DFT results

Nb2 Re7 (P-3m1, No. 164), at the lattice parameters of V2Re7 by DFT (PBEsol) => density of states within about 0.2 eV of the Fermi level 0.829 states/eV per atom
Li3 P1 Se4 (Pmn2_1, No. 31), -0.8% (010) biaxial strain by HISS (remark: doubtful) => electron effective mass 0.61 m_e